Crystal  Symmetry  Case  Functional  Calculated band gap E$_g$ [eV]
HfZrO$_4$(010)  No. 11  5.4 Å thick  GGA-PBE  3.00